The (11-20) surface of SnGeSi4 in P3m1 (6.1 Å film, hydrogen-capped) was studied in HSE06@PBE, where its E_vac − E_CBM equals 3.1 eV. CaZn2As2 in P-3m1 was studied in PET-MAD-S 1.6 (machine-learned potential), where its formation energy equals -0.8 eV per atom. Within DFT (PBEsol), the ordered Cd0.5Hg0.5S0.5Te0.5(11-20) surface in R3m, No. 160 (8.7 Å film) is found to have an average nearest-neighbor distance of 2.551 Å, a film thickness (nucleus to nucleus) of 7.481 Å and a minimum nearest-neighbour distance of 2.469 Å. Within DFT-LDA, PtCu in P4mm, No. 99 is found to have a N(E) within ~0.2 eV of E_F of 0.759 states/eV per atom.